First-principles data

HfZrW₂P₄ (Pmm2), biaxially strained by -0.75% in the (010) plane
functional: r2SCAN
lattice constant a: 3.248 angstrom
b lattice parameter: 3.423 angstrom
c-axis length: 11.52 angstrom
density: 9.869 g/cm^3
mean nearest-neighbor separation: 2.497 angstrom
smallest first-neighbour distance of tungsten: 2.433 angstrom

Zn₆S₅Se (P3m1)
functional: PW91
atomic volume: 20.6 A^3/atom

Co₄HfZrSi₄ (C2/m), biaxially strained by +1% in the (010) plane
functional: MACE-MPA-0 (machine-learned potential)
E_strain: 2.848 meV/atom
mean in-plane normal stress in the tension-positive convention: 3.285 GPa

HfZrTi2Se8 (Amm2)
functional: PBE
density: 6.031 g/cm^3
mean nearest-neighbor separation: 2.628 angstrom
lattice constant a: 4.605 angstrom
b lattice parameter: 8.996 angstrom
c-axis length: 13.26 angstrom
average distance from the Se site to its 2 nearest neighbors: 2.634 angstrom